First-principles data

- Ba3BeO4 in R-3c, (0001) surface: DFT-r2SCAN surface energy σ 0.58 J/m2